r2SCAN+rVV10 run on shorted Ru(0001)/t-ZrO2(100) (P42/nmc)/Ru(0001) capacitor, 8 cation planes thick, clamped to the polar phase's lattice, pseudocubic indices, fourfold axis in the plane along the polar phase's long axis, hcp Ru strained to fit the film, abrupt single-domain model, at the wider of its two interfaces (remark: not checked against measurements; the electrode is strained by up to 5.5%; the film's middle turned polar; the film reconstructed here) finished: surface density of contacts between the film's O and the electrode's Ru = 8.8 per nm², d_min(O_film–Ru_electrode) = 1.99 Å, mean interfacial bond length between film O and electrode Ru = 2.10 Å, surface density of contacts between the film's Zr and the electrode's Ru = 27.5 per nm², d_min(Zr_film–Ru_electrode) = 2.78 Å, mean interfacial bond length between film Zr and electrode Ru = 3.48 Å
r2SCAN+rVV10 run on MFM capacitor at V = 0 (film: Pca21 Hf0.5Zr0.5O2 (111), both electrodes: Ru (0001)), 6 cation planes thick, ordered alloy, hcp Ru strained to fit the film, abrupt single-domain model, polarization counted from cubic fluorite, with Zn in place of all the outermost cations and 1 O removed for each outermost cation at its top interface, polarized away from the top interface, at the interface that the polarization points away from (remark: not checked against measurements; the film reconstructed here) finished: surface density of contacts between the film's O and the electrode's Ru = 8.8 per nm², d_min(O_film–Ru_electrode) = 2.05 Å, mean interfacial bond length between film O and electrode Ru = 2.09 Å, surface density of contacts between the film's Zn and the electrode's Ru = 22.1 per nm², d_min(Zn_film–Ru_electrode) = 2.57 Å, mean interfacial bond length between film Zn and electrode Ru = 2.83 Å